DFT results

compound	case	method	charge of the central Si in Knizia's intrinsic atomic orbital scheme [e]	partial charge on the leaving germanium from intrinsic atomic orbital analysis [e]	WBI(Si–O, forming)
the third transition state in the aqueous cleavage of the Si-Ge bond of SiH(GeH3)(SiH3)-GeH3 (a cluster model of SiGe) by F⁻	3 further explicit waters, etchant at 1 mol/L, associative path; at this point: Si-O forms and H transfer	ωB97M-V/SMD//B3LYP-D4	0.77	-0.11	0.33